Computed values

(11-20)-oriented Cd$_{2}$HgS$_{2}$Se surface [No. 156], 4.2 Å film by PBE+D4 -> surface energy 0.38 J/m²
(110)-oriented InP surface, 16.6 Å film by PET-MAD-S 1.6 (machine-learned potential) -> surface energy 0.72 J/m² [expt.: surface energy 0.86 J/m² (single crystal, (110) face, indentation bend fracture)]
(11-20)-oriented AsBeK$_{4}$P surface [No. 160], 11.3 Å film by LDA (remark: doubtful: it includes the strain energy of another functional's geometry) -> surface energy 0.41 J/m²
TiNbCN [R3m], (11-20) surface, 9.3 Å film by PBEsol (remark: doubtful: it includes the strain energy of another functional's geometry) -> surface energy 3.05 J/m²